Simulation summary

We ran r2SCAN meta-GGA on a hydrogen interstitial defect paired with a missing germanium atom in tetragonal GeO$_{2}$ (charge -3, Cs symmetry, local vibrational mode: the highest of 2, mainly a stretch of O-H) and found that its 1D anharmonic fundamental frequency along this mode is 3152 1/cm, its first overtone ν$_{02}$ (anharmonic) is 6067 1/cm, its anharmonic v = 0 → 1 transition wavenumber on deuteration (H → D) is 2341 1/cm, its anharmonic isotopic frequency ratio ν_H/ν$_{D}$ is 1.346 and its relative anharmonic correction to the harmonic frequency is -6.5 %.